{"formula": "amorphous indium-zinc oxide (2:1 In:Zn)", "case": "In atom (bonded to 6 O; 3.61 Å from the defect) at an O vacancy with one H 2.8 Å away (charge -1; as H on metal; the missing O was bonded to 3 In; the metals nearest to the vacant site are In at 1.4 Å, Zn at 2.0 Å, Zn at 2.4 Å, In at 2.5 Å and Zn at 3.2 Å)", "xc": "DFT (r2SCAN)", "remark": "not checked against measurements; a learned potential made the glass; the structure isn't a minimum in HSE06; it may ionize in a larger cell; metals trap two of the electrons, and in HSE06 such forms are almost never as stable as charge +1; without the cell's charged background, about 0.2 eV higher per unit of positive charge; with the core hole its sign may differ", "initial-state indium 1s core-electron binding energy minus its mean value in the film without defects [eV]": -0.43, "change in the atom's initial-state In 1s binding energy on introducing the defect [eV]": 0.00}